{"compound": "formation of acac* and O* from CH3C(O)2CHC(CH3)O* on the (211) surface of Ir", "system": "acac: acetylacetonate", "method": "RPBE//rev-vdW-DF2", "intrinsic activation energy of the surface step, from the adsorbed reactant [eV]": 0.32}
{"compound": "2H-WS2 (P63/mmc) with a substitutional N_S density of 5.7×10²⁰ cm⁻³ (1.56% of the S sublattice)", "system": "bulk layered structure, periodically repeated neutral impurities, r2SCAN+rVV10 lattice of the pure host, spin-orbit coupling not included", "method": "TASK on r2SCAN+rVV10 geometries", "remark": "not checked against measurements", "energy of the conduction valley at 0.25 of the way from K to H relative to the band edge (undoped host) [eV]": 0.023, "change on doping in the energy of the conduction valley at 0.25 of the way from K to H relative to the band edge [eV]": -0.065}
{"compound": "Mo adatom on free-standing h-BN monolayer containing a four-atom nanopore (one N and its three nearest neighbours) with one H attached to each of its 6 rim atoms", "method": "rev-vdW-DF2 on r2SCAN+rVV10 geometries", "remark": "the same calculation in r2SCAN+rVV10 missed its lab check; a lower state that displaces an atom of the sheet isn't counted", "−ΔE_ads at the most stable site, relative to the free atom [eV]": 0.33, "relative energy of the deepest site (zero: adatom on pristine sheet) [eV]": -0.07}
{"compound": "surface reaction CH3CH2OH(ads) + Cl(ads) → CH3CH2O(ads) + HCl(ads) on Rh(111) bearing 6.0 preadsorbed Cl per nm²", "system": "slab area 1.01 × 10⁻¹⁴ cm² per cell", "method": "rev-vdW-DF2", "remark": "this method missed its lab check on clean surfaces' barriers", "reaction barrier referenced to the separately adsorbed reactants [eV]": 1.62, "ETS − E(separately adsorbed products) [eV]": 0.60, "transition-state energy relative to that on the clean surface, both referenced to the gas phase [eV]": 0.37}